Simulation summary

BP (space group F-43m) doped with Mg to 2.7×10²¹ cm⁻³ (6.25% substitution of B), without spin-orbit coupling, periodic arrangement of neutral dopant atoms, undoped bulk r2SCAN cell dimensions
functional: HSE06 on r2SCAN geometries
remark: not checked against measurements
calculated band gap of the pristine host: 1.962 eV